According to rev-vdW-DF2, a bilayer of GaSe-type GaInS2 (S-Ga-In-S from the bottom) on SnSe2 midway between AbC AbbA and AbC BccB stacking (stacking order: bottom → top, anions: uppercase, in-plane lattices: strained to match) (remark: not checked against measurements; sensitive to the choice of valence shells) has an energy relative to AbC AbbA stacking of 20.38 meV per unit cell and a vertical distance between the nearest atomic planes of adjacent layers of 3.176 Å.